{"formula": "ordered Ge₀.₇₅Si₀.₂₅O₂", "sg": "C2/m, no. 12", "case": "uniaxial [001] strain of +2%, laterally clamped", "xc": "DFT-r2SCAN", "directional harmonic mean hole mass ⟨1/mh*⟩⁻¹ [m_0]": 1.340, "energy difference ΔE with respect to the unstrained lattice [meV atom⁻¹]": 3.562, "uniaxial stress (tension positive) [GPa]": 6.983}
{"formula": "Ag3Cu3Sn2", "sg": "Pm", "case": "+0.8% biaxial strain in the (001) plane", "xc": "DFT-r2SCAN", "maximum first-shell bond length around copper [angstrom]": 3.383, "perpendicular strain ε⊥ along the (001) normal [%]": -1.283}
{"formula": "Ca2GeO4", "sg": "Pbam", "xc": "DFT-PBE", "directional harmonic mean hole mass ⟨1/mh*⟩⁻¹ [m_0]": 1.972, "polycrystalline shear modulus in the Voigt-Reuss-Hill approximation [GPa]": 70.10, "E_Hill [GPa]": 177.4, "Poisson's ratio νH in the Hill approximation": 0.265, "polycrystalline longitudinal sound velocity [km s⁻¹]": 7.225}
{"formula": "In3AlN4", "sg": "P3m1", "xc": "DFT-PBEsol", "incompressibility [GPa]": 148}